Computed values

| Formula | Symmetry | Theory | Shear modulus G [GPa] | Young's modulus of elasticity [GPa] | Poisson's coefficient ν | D_calc [g/cm3] | Modulus of hydrostatic compression [GPa] | Universal anisotropy factor AU |
|---|---|---|---|---|---|---|---|---|
| SrPd2S4 | P21/m | r²SCAN | 19.2 | 51.6 | 0.35 | 4.79 | 54.5 | 1.4 |
| Ba4Y2Cu6NiO15 | Cm | r2SCAN+U | 56.6 | 147 | 0.30 | 6.26 | 121 | 0.95 |